r2SCAN meta-GGA gives HgCaF4 (P4/mmm, tetragonal) a volume of 14.0 Å³ per atom.

WC predicts that Cd3Zn2Te5 (R3m) has a volume of 32.1 Å³ per atom.

HSE06 hybrid DFT gives MgMnPt2 (Pmmm) (at 4.5 GPa) a volume of 15.0 Å³ per atom.

r2SCAN meta-GGA predicts that SnSi4Ge2C (Cm, monoclinic) has a volume of 19.2 Å³ per atom.